rhombohedral F6 Ir1 Ni1 (space group R-3) | r2SCAN+U | formation enthalpy -1.92 eV per atom